Calculated properties

[r²SCAN] CaAg6Ge2 (space group P4/mmm), -1% biaxial strain in the (001) plane (remark: doubtful: the k-mesh, or the interpolation on it, may be too coarse): minimum first-shell coordination distance d_min of Ag = 2.615 Å
[r²SCAN] Sn2NiCu4Ag (space group Pm): minimum first-shell coordination distance d_min of Ag = 2.626 Å, maximum distance from Ag to its first-shell neighbors = 2.898 Å